Simulation summary

Q: What does r2SCAN+D3(BJ) give for In5P3AsSb in Cm?
A: The calculated maximum gap around the Fermi energy is 0.381 eV and the calculated HOMO-LUMO gap is 0.381 eV.

Q: What does r2SCAN+rVV10 give for the point defect Cl_Se (4-fold site) in PbCd3Se2Te2 in Cm (1 out of 8)?
A: The calculated maximum gap around the Fermi energy is 1.175 eV and the calculated HOMO-LUMO gap is 0.000 eV.

Task: estimate the PBEsol0 result for the neutral point defect As_Sb (site 3 of 4) in InGa4AsSb4 in Cm (periodic cell with 30 atoms) (remark: doubtful: the k-mesh, or the interpolation on it, may be too coarse).
Answer: calculated maximum gap around the Fermi energy 0.621 eV and calculated HOMO-LUMO gap 0.621 eV

Experimentally, SrAl4O7 (C2/c) has an optical gap of 5.11 eV (powder, doped with 15% Dy3+, combustion synthesis, UV absorption).
Task: estimate the r2SCAN+D3(BJ) result for the point defect Ca_Sr in strontium dialuminate in C2/c (1 out of 4).
Answer: calculated maximum gap around the Fermi energy 4.537 eV and calculated HOMO-LUMO gap 4.537 eV

Task: estimate the AM05 result for Si substituting for Ga (site 2 of 3) in Ga3Al3B2P8 in R3m (11.1% Si).
Answer: calculated maximum gap around the Fermi energy 0.682 eV and calculated HOMO-LUMO gap 0.000 eV

Task: estimate the hybrid DFT (HSE06) result for a neutral Fr vacancy in FrPbF3 in R3c (30-atom cell).
Answer: calculated maximum gap around the Fermi energy 3.287 eV and calculated HOMO-LUMO gap 0.000 eV

Q: What does DFT-PBEsol give for the neutral point defect Va_In in InGa4AlAs6 (indium gallium aluminum arsenide) in Pm (periodic cell with 48 atoms)?
A: The calculated maximum gap around the Fermi energy is 0.202 eV and the calculated HOMO-LUMO gap is 0.000 eV.

Q: What does r2SCAN+D3(BJ) give for Sb substituting for Bi (3-fold site) in Bi2AsS2 in C2/m (8.33% Sb)?
A: The calculated maximum gap around the Fermi energy is 0.459 eV and the calculated HOMO-LUMO gap is 0.459 eV.

Q: What does B3LYP give for the point defect Se_Te (site 1 of 3) in Cd6STe5 in C222 (1 out of 20)?
A: The calculated maximum gap around the Fermi energy is 1.729 eV and the calculated HOMO-LUMO gap is 1.729 eV.

Q: What does hybrid DFT (HSE06) give for the point defect Te_S in BeCu2SiS4 in I-42m (1 out of 20)?
A: The calculated maximum gap around the Fermi energy is 2.489 eV and the calculated HOMO-LUMO gap is 2.489 eV.

Task: estimate the hybrid DFT (HSE06) result for the neutral point defect Va_Al in Ba2MgAl2As4 (barium magnesium aluminum arsenide) in C2/m (periodic cell with 36 atoms).
Answer: calculated maximum gap around the Fermi energy 1.150 eV and calculated HOMO-LUMO gap 0.000 eV

Task: estimate the DD-RSH-CAM result for Zn3Al2O6 (zinc aluminum oxide) in R3m.
Answer: calculated maximum gap around the Fermi energy 5.350 eV and calculated HOMO-LUMO gap 5.350 eV